DFT results

| Formula | System | Functional | Remark | Indium-115 quadrupolar coupling C_Q [MHz] | ηQ |
|---|---|---|---|---|---|
| amorphous InGaZnO4 (cooled at 270 K/ps) | In atom (bonded to 5 O; to 6 O without the defect; 2.59 Å from the defect) at an O vacancy holding two H (charge +2; as one H on metal and a hydroxyl; the missing O was bonded to 2 In and 2 Ga; nearest metals Ga at 1.8 Å, In at 2.0 Å, Ga at 2.4 Å, In at 2.6 Å and In at 3.7 Å) | r2SCAN | such values missed their lab check, which had only other elements; a learned potential made the glass | -140 | 0.11 |